Computed values

process BS(g) + e⁻ → B⁺(g) + S(g) + 2e⁻
functional: B2GP-PLYP-D3(BJ)//ωB97X-D3(BJ)
remark: not checked against measurements
thermochemical threshold energy at 0 K: 14.19 eV

gas-phase dissociative electron attachment e⁻ + Si(OtBu) → Si⁻ + OtBu
functional: CCSD(T)//ωB97X-D3(BJ)
remark: not checked against measurements
thermochemical threshold energy at 0 K: 3.22 eV